First-principles data

With CCSD(T)//ωB97X-D3(BJ), we obtain for the gas-phase ion-pair formation e⁻ + AlCl2(OiPr) → AlCl2⁻ + OiPr⁺ (rearranged) + e⁻ (remark: not checked against measurements) a thermochemical reaction threshold ΔE(0 K) of 8.33 eV.
Calculations on the gas-phase electron-impact dissociative ionization e + GaHI<sub>2</sub> → GaI<sub>2</sub>⁺ + H + 2e with PBE0-D3(BJ)//ωB97X-D3(BJ) (remark: not checked against measurements) yield a thermochemical reaction threshold ΔE(0 K) of 10.33 eV.
With B2GP-PLYP-D3(BJ)//ωB97X-D3(BJ), we obtain for the electron-impact fragmentation of CoClBr gas into the cation CoBr⁺ and the atomic anion Cl⁻ (remark: not checked against measurements) a thermochemical reaction threshold ΔE(0 K) of 9.18 eV.
Calculations on the appearance of Te⁺ from gas-phase TeO under electron impact (co-products: O + 2 e⁻) with ωB97M-V//ωB97X-D3(BJ) (remark: not checked against measurements) yield a thermochemical reaction threshold ΔE(0 K) of 12.56 eV.
With r²SCAN-D4//ωB97X-D3(BJ), we obtain for the gas-phase dissociative ionization e⁻ + SiH3(iBu) → SiH2(iBu) + H⁺ + 2 e⁻ (remark: not checked against measurements) a thermochemical reaction threshold ΔE(0 K) of 17.32 eV.
With r²SCAN-D4//ωB97X-D3(BJ), we obtain for the gas-phase dissociative electron attachment e⁻ + ScCl2(SMe) → ScCl2 + SMe⁻ (remark: not checked against measurements) a thermochemical reaction threshold ΔE(0 K) of 2.06 eV.
Calculations on the gas-phase ion-pair formation e⁻ + i-Si4H10 → SiH(SiH3)2⁻ + SiH3⁺ + e⁻ with ωB97M-V//ωB97X-D3(BJ) (remark: not checked against measurements) yield a thermochemical reaction threshold ΔE(0 K) of 8.92 eV.
Calculations on the electron-impact fragmentation of Fe(C<sub>2</sub>H<sub>4</sub>)(CO)<sub>3</sub> gas into the anion Fe(CO)<sub>3</sub>⁻ and the cation C<sub>2</sub>H<sub>4</sub>⁺ with r²SCAN-D4//ωB97X-D3(BJ) (remark: not checked against measurements; a ground state's spin is unsure) yield a thermochemical reaction threshold ΔE(0 K) of 9.57 eV.
With B2GP-PLYP-D3(BJ)//ωB97X-D3(BJ), we obtain for the gas-phase dissociative ionization e⁻ + RuCpMe(CO)2 → RuMe(CO)2⁺ + Cp + 2 e⁻ (remark: not checked against measurements) a thermochemical reaction threshold ΔE(0 K) of 11.77 eV.
Calculations on gas-phase negative ion formation via e⁻ + PtO<sub>2</sub> → PtO⁻ + O with CCSD(T)//ωB97X-D3(BJ) (remark: not checked against measurements; some of this molecule's thresholds have a large triples correction) yield a thermochemical reaction threshold ΔE(0 K) of 3.00 eV.
Calculations on the gas-phase dissociative ionization e⁻ + Si(NiPr2) → Si + NiPr2⁺ (rearranged) + 2 e⁻ with ωB97M-V//ωB97X-D3(BJ) (remark: not checked against measurements) yield a thermochemical reaction threshold ΔE(0 K) of 8.98 eV.
With ωB97M-V//ωB97X-D3(BJ), we obtain for dissociative ionization of gaseous AgH by electron impact to give Ag + H⁺ + 2 e⁻ (remark: not checked against measurements) a thermochemical reaction threshold ΔE(0 K) of 15.82 eV.